{"formula": "ordered Sn0.5Ge0.5O", "sg": "P21", "xc": "rev-vdW-DF2", "E_mix (ref. SnO and GeO, both P213) [meV atom⁻¹]": -7.158}